ZrNbTiGe2 (Cmmm, orthorhombic) / TPSS (remark: doubtful: it includes the strain energy of another functional's geometry) / energy of mixing from Zr2TiGe2 and Nb2TiGe2 in the P4/mbm structure 2.521 meV/atom
Zr3NbTi2Ge4 (Amm2, orthorhombic) / MS1 (remark: doubtful: it includes the strain energy of another functional's geometry) / energy of mixing from Zr2TiGe2 and Nb2TiGe2 in the P4/mbm structure 6.716 meV/atom